Simulation summary

Calculations on wurtzite InAs (P63mc) (+0.5% biaxial strain in the (0001) plane) with SevenNet-0 (machine-learned potential) yield an elastic strain energy of 0.321 meV atom⁻¹ and an average of the two in-plane principal stresses (tension taken as positive) of 0.342 GPa. Calculations on ZrSi2O6 (C222) (-1.5% biaxial strain in the (100) plane) with PBEsol yield an elastic strain energy of 3.669 meV atom⁻¹ and an average of the two in-plane principal stresses (tension taken as positive) of -2.082 GPa. Calculations on ordered Mg0.5Cd0.5S (P3m1) (-1% uniaxial strain along [1-100]) with PBE yield an elastic strain energy of 0.442 meV atom⁻¹ and a uniaxial normal stress (compression negative) of -0.502 GPa. With PET-MAD-S 1.6+D3(BJ) (machine-learned potential), we obtain for Al4TeSe2S (P3m1) (+1.5% shear strain between [1-100] and [11-20]) an elastic strain energy of 0.509 meV atom⁻¹ and a shear stress τ of 0.468 GPa. With GFN1-xTB (tight binding), we obtain for WSSe (P-3m1) (+3% shear strain between [1-100] and [11-20]) an elastic strain energy of 4.131 meV atom⁻¹ and a shear stress τ of 2.456 GPa. With GFN1-xTB (tight binding), we obtain for ordered Ge0.3Si0.7 (Cm) (-2% biaxial strain in the (100) plane) an elastic strain energy of 9.152 meV atom⁻¹ and an average of the two in-plane principal stresses (tension taken as positive) of -3.298 GPa. Calculations on Co4Pd3Ni (Amm2) (-2% biaxial strain in the (001) plane) with PBEsol (remark: doubtful) yield an elastic strain energy of 11.63 meV atom⁻¹. Calculations on Be2ZnCdO4 (Pm) (-0.5% uniaxial strain along [100]) with PBEsol yield an elastic strain energy of 0.188 meV atom⁻¹ and a uniaxial normal stress (compression negative) of -0.872 GPa.